DFT results

When AuCu3-type YIn3 is calculated with DFT-r2SCAN (remark: metallic, and in good metals electrons carry most of the heat), the electronic thermal conductivity from the Wiedemann–Franz law at 300 K is 55 W m⁻¹ K⁻¹, the B/G is 2.35, the longitudinal speed of sound is 3.60 km s⁻¹, the S-wave velocity VS is 1.88 km s⁻¹, the average elastic wave velocity vm is 2.10 km s⁻¹, the Debye temperature is 215 K and the minimal lattice thermal conductivity (k_min) is 0.48 W m⁻¹ K⁻¹. When tetragonal Y2RuPt (space group P4/mmm, tetragonal) is calculated with DFT-r2SCAN, the modulus of elasticity in shear is 46.9 GPa, the modulus of elasticity is 125 GPa, the Poisson's ratio (μ) is 0.33, the ρ is 9.71 g/cm3, the bulk modulus is 122 GPa and the universal anisotropy is 0.04.